Calculated properties

* interstitial H near the Si(111)/Si$_{3}$N$_{4}$ interface, 3.1 Å into the amorphous Si3N4 from interface 2, bonded to 2 Si at charge +1, bonded to 1 Si at charge -1: DFT-r2SCAN (remark: one site in one model; one charge is only metastable; includes a wider rearrangement of the stack; not converged with the cell's size; its depth differs with its charge; the same calculation in HSE06 missed its lab check) E$_{t}$ − E$_{v}$ (+1/-1), Si 1.04 eV
* initially bare Si0.5Ge0.5(100), with buckled dimers (p(2×2)), after adsorbing 1.6 O per nm², reaction O(g) → O(surface), 1.23 nm² cell: HSE06//r2SCAN+rVV10 (remark: r2SCAN+rVV10 missed its lab check on metals; a rebuilt layer, which a real surface needn't reach; one random arrangement of the alloy) mean reaction energy between zero coverage and this coverage -6.41 eV
* monoclinic HfO$_{2}$ (space group P2$_{1}$/c), complex of Al at the Hf position and Ta at the Hf position, charge 0, atom: Al with 6 O at 1.85 to 2.07 Å, part of the defect: PBEsol ΔSCF on r2SCAN geometries (remark: such values missed their lab check, which had only other elements) Al 2p core-level binding energy shift relative to substitutional Al on the Hf site in charge state -1 0.16 eV
* amorphous In-Zn-O with In:Zn = 1:1, In atom (bonded to 6 O at 2.10 to 2.28 Å), defect-free, quenched sample 6: HSE06 on r2SCAN geometries (remark: such values missed their lab check, which had only other elements; a learned potential made the glass) ¹¹⁵In quadrupolar coupling constant C_Q 151 MHz